{"formula": "rutile TiO₂", "sg": "#136", "case": "P_O defect", "xc": "DD-RSH-CAM", "remark": "this charge state isn't settled", "closest phosphorus–titanium distance, charge state -1 [Å]": 2.32, "phosphorus displacement from the lattice site in the -1 charge state [Å]": 0.62}